crystal, case, theory, result
CO on CO-precovered Ir(111) (precoverage 3.9 nm⁻²), 1.03 nm² cell, rev-vdW-DF2, shortest bond from adsorbate C to surface Ir 1.85 Å; C-O bond length within the adsorbate 1.16 Å
cyclo[CCCH2CCCHCHCH] adsorbed on Al/Ir-terminated IrAl(110), -, rev-vdW-DF2, shortest bond from adsorbate C to surface Ir 2.09 Å; shortest bond from adsorbate C to surface Al 2.18 Å; longest C-C bond length within the adsorbate 1.55 Å